DFT results

Q: What does PBEsol give for an As atom occupying a B lattice site in c-boron nitride (charge +2) (remark: from a small supercell, whose images affect the defect strongly)?
A: The As–N distance to the 4 nearest N neighbors is 1.74 Å and the k<sub>stretch</sub>(As–N) for the 4 nearest N atoms is 26.6 eV/Å².